Simulation summary

We ran GGA-PBEsol on ScGa4N5 [I4/m] (remark: without LO-TO splitting) and found that its highest-frequency Γ mode without LO–TO splitting is 636 cm-1.

We ran GGA-PBEsol on YRh2NiB [#123] (ε_[100] = +1%, uniaxial) (remark: without LO-TO splitting) and found that its highest-frequency Γ mode without LO–TO splitting is 555 cm-1.

We ran PET-OMAD-S (machine-learned potential) on Y2AlSi2 [Immm] (+0.5% biaxial strain in the (001) plane) (remark: without LO-TO splitting) and found that its highest-frequency Γ mode without LO–TO splitting is 380 cm-1.

When TaVNi2Al2 [P-4m2] is calculated with r2SCAN meta-GGA (remark: without LO-TO splitting), the highest-frequency Γ mode without LO–TO splitting is 372 cm-1.

We ran PET-OMAD-S (machine-learned potential) on wolframite-type MgWO4 [P2/c] (+2% biaxial strain in the (001) plane, other dimensions held) (remark: without LO-TO splitting) and found that its highest-frequency Γ mode without LO–TO splitting is 870 cm-1. In the lab, unstrained MgWO4 (wolframite, P2/c) shows a highest zone-centre phonon of 916.8 cm⁻¹ (298 K, highest Raman-active mode, Ag; infrared modes not listed, Raman spectroscopy).

We ran HSE06+D3 on LuHAt2 [#194] (pressurized to 1 GPa) (remark: without LO-TO splitting) and found that its highest-frequency Γ mode without LO–TO splitting is 878 cm-1.

We ran HSE06 hybrid DFT on Cs3CuF6 [#2] (pressurized to 4 GPa) (remark: without LO-TO splitting) and found that its highest-frequency Γ mode without LO–TO splitting is 531 cm-1.

We ran HSE06 hybrid DFT on MgCd2HgTe4 [P-42m] (at 2 GPa) (remark: without LO-TO splitting) and found that its highest-frequency Γ mode without LO–TO splitting is 265 cm-1.

When AlGaNP [#1] (ε_[100] = +1.5%, uniaxial) is calculated with GGA-PBEsol (remark: without LO-TO splitting), the highest-frequency Γ mode without LO–TO splitting is 657 cm-1.

We ran r2SCAN meta-GGA on B2 MnPd ((001)-plane biaxial strain: -1.2%) (remark: not the ground state; without LO-TO splitting) and found that its highest-frequency Γ mode without LO–TO splitting is 206 cm-1.

We ran PET-OMAD-S (machine-learned potential) on CsAgAsCl6 [#5] (+1% uniaxial deformation along [001], cell otherwise fixed) (remark: without LO-TO splitting) and found that its highest-frequency Γ mode without LO–TO splitting is 273 cm-1.

When RbKAs2F8 [#5] is calculated with GGA-PBEsol (remark: without LO-TO splitting), the highest-frequency Γ mode without LO–TO splitting is 626 cm-1.

When BaPdHgIn [#160] is calculated with PET-MAD-S 1.6 (machine-learned potential) (remark: without LO-TO splitting), the highest-frequency Γ mode without LO–TO splitting is 140 cm-1.

When Ge4As7N [#146] is calculated with r2SCAN meta-GGA (remark: without LO-TO splitting), the highest-frequency Γ mode without LO–TO splitting is 487 cm-1.

When ordered BeS0.5Te0.5 [#122] is calculated with r2SCAN meta-GGA (remark: without LO-TO splitting), the highest-frequency Γ mode without LO–TO splitting is 590 cm-1.

When ordered MgS0.5Se0.5 [#115] is calculated with GGA-PBEsol (remark: without LO-TO splitting), the highest-frequency Γ mode without LO–TO splitting is 346 cm-1.

When WIr5Al4 [#123] is calculated with PET-OMAD-S (machine-learned potential) (remark: without LO-TO splitting), the highest-frequency Γ mode without LO–TO splitting is 419 cm-1.

We ran PET-OMAD-S (machine-learned potential) on PdAlTe4 [C2/m] (-2.4% biaxial strain in the (001) plane) (remark: without LO-TO splitting) and found that its highest-frequency Γ mode without LO–TO splitting is 298 cm-1.

We ran PET-MAD-S 1.6 (machine-learned potential) on Hg4SSeTe2 [#111] (remark: without LO-TO splitting) and found that its highest-frequency Γ mode without LO–TO splitting is 220 cm-1.

When Nb5Ag [#65] is calculated with MACE-MPA-0 (machine-learned potential) (remark: without LO-TO splitting), the highest-frequency Γ mode without LO–TO splitting is 197 cm-1.

We ran HSE06 hybrid DFT on CsAuMgTe2 [#67] ((010) plane strained biaxially by +3%, remaining dimensions unchanged) (remark: without LO-TO splitting) and found that its highest-frequency Γ mode without LO–TO splitting is 271 cm-1.

We ran PET-OMAD-S (machine-learned potential) on Zr2SnGeO8 [#65] (remark: without LO-TO splitting) and found that its highest-frequency Γ mode without LO–TO splitting is 755 cm-1.

We ran GGA-PBEsol on BaBi2ZrO6 [#148] (pressurized to 3 GPa) (remark: without LO-TO splitting) and found that its highest-frequency Γ mode without LO–TO splitting is 649 cm-1.

We ran HISS on Nb3Si5As [#5] (remark: without LO-TO splitting) and found that its highest-frequency Γ mode without LO–TO splitting is 420 cm-1.